SrCa2In2As4 [C2/m] by HSE06 → avg. distance from Sr to its 5 NNs 3.175 Å, avg. distance from Ca to its 5 NNs 3.014 Å